At the r2SCAN meta-GGA level, the (01-12) face of trigonal MnNi3Al2 in P-3m1, No. 164 (terminated by MnNi3Al2 over MnNi3Al2) shows an E_surf of 1.87 J m-2.
At the HSE06 hybrid DFT level, the (001) face of monoclinic ordered AgAlTe0.5Se1.5 in C2, No. 5 (terminated by Se over Al, from the bulk band edges) shows an ionisation energy of 6.28 eV.
According to r2SCAN meta-GGA, a neutral vanadium monovacancy in B-divanadium pentoxide in C2/c, No. 15 (V-rich) has an unrelaxed E_form of 16.11 eV and a total moment difference (final − initial) of 1 Bohr magnetons.
At the HSE06 hybrid DFT level, the (100) face of monoclinic PdGeSeS2 in C2/m, No. 12 (terminated by S over S and Pd, from the bulk band edges) shows an EA of 4.44 eV.